crystal & symmetry & functional & volume per atom [Å³ per atom] \\
\hline
YMg2CuAu4 & R-3m & r2SCAN & 18.6 \\